First-principles data

Calculations on tetragonal Tl2NbO3F (No. 107) with r²SCAN+rVV10 shifted to the HSE06 gap yield a RI (long-wavelength limit) of 2.28, a high-frequency dielectric constant of 5.19, a real part of the complex refractive index at 589 nm of 2.38, an optical anisotropy Δn in the long-wavelength limit of 0.057, a 589 nm birefringence of 0.080 and a constringence of 17.